According to LDA, rocksalt SrO with 2 Sr replaced by Be in a supercell of 16 formula units (one quasi-random cell, stress-free) (remark: not checked against measurements) has a formation energy from 0.875 SrO (rock salt) + 0.125 BeO (wurtzite) of 208.6 meV per formula unit.